Simulation summary

C₂₄H₂₆Cl₂CoN₄O₁₆ (P-1, no. 2) by r²SCAN+rVV10 => Curie Weiss temperature 1.3 K
Ba₂Co₂P₂N (C2/m, no. 12) by r2SCAN (remark: With all its spins parallel, the crystal lies 37 meV per spin above this order in r2SCAN, which is far less than in the model. So its spins don't follow the model, and none of these values can be relied on) => Curie Weiss temperature -729 K
C₁₂H₁₀Br₂FeN₂O₆ (P2₁/c, no. 14) by r²SCAN+rVV10 => Curie Weiss temperature 4.7 K
Sr3LaMn2Ti2O12 (R-3m) by r²SCAN+U => Curie Weiss temperature 542 K
ZnVP₂O₇ (P-1, no. 2) by r²SCAN+U => Curie Weiss temperature -12 K
Gd2CrSbO7 (Imma) by r²SCAN+U => Curie Weiss temperature -4.7 K
VPdPt (Imm2) by r2SCAN (remark: With all its spins parallel, the crystal lies 73 meV per spin above this order in r2SCAN, which is far less than in the model. So its spins don't follow the model, and none of these values can be relied on) => Curie Weiss temperature -639 K
Bi₄MnSe₇ (Cm, no. 8) by r²SCAN+rVV10 => Curie Weiss temperature -61 K